Simulation summary

GaSb grown at 700 °C with anion share 0.5, incorporating 33% AlSb and 10^16.6 magnesium atoms per cm³; VASP (PBEsol with hybrid band edges); log10 of the holes per cm³ 16.84; log10 of the solubility per cm³ 19.24; supersaturation -0.782 eV
trigonal Rb3NaW2O8 [P-3m1, No. 164]; DD-r2SCANH with spin-orbit coupling; excess of the least direct gap over the band gap by DD-r2SCANH 0.03 eV
P-doped Si (40 nm, 4×10²⁰ cm⁻³) on B-doped Si (3×10¹⁷ cm⁻³) annealed for 0.001 s at 1200 °C; our DFT code (PBEsol); sheet resistance 129 Ω/sq; active dopant at the surface 32.5 10¹⁹ cm⁻³
Tb5Ni2Te2 [Cmcm], no spin; r²SCAN; density 8.61 g/cm³; states at Fermi level 0.881 per eV per atom
rhombohedral sodium hexafluorogallate [R3, No. 146]; r²SCAN; density 3.35 g/cm³; energy above competing phases 12 meV/atom; cohesive energy 4.15 eV/atom
orthorhombic SrPtGe [Pnma, No. 62], (101) surface; GGA-PBE; surface energy 0.48 J/m2
orthorhombic RhZnSb [Pnma, No. 62]; r²SCAN; volume 18.7 Å³/atom
orthorhombic BaAl3 [Cmcm, No. 63], compare: mixture; GGA-PBEsol; volume in PBEsol 25.25 Å³ per atom; formation energy in PBEsol -0.217 eV per atom
orthorhombic Li2CdCl4 [Cmmm, No. 65]; evGW0; theoretical band gap 7.02 eV
cubic PtCdSi [F-43m, No. 216]; r²SCAN; formation energy -0.22 eV/atom
norbergite-type Al3BO6; r²SCAN; formation energy -3.13 eV/atom
cubic ZrW2 [Fd-3m, No. 227], (111) surface; r²SCAN; surface energy 3.25 J/m2
SiO2 with the LAU topology and 0 CF2 bridges; our DFT code (PBE-D4); stiffness under even strain 34.4 GPa; static permittivity 3.36; density 1.80 g/cm³
tetragonal ordered Ba0.5Sr0.5O [P4/mmm, No. 123]; r²SCAN; formation energy -2.84 eV/atom
Hf2TcOs [Fm-3m], (111) surface; r²SCAN; work function 3.68 eV
hexagonal AcGaGe [P-6m2, No. 187], (11-20) surface; r²SCAN; work function 3.45 eV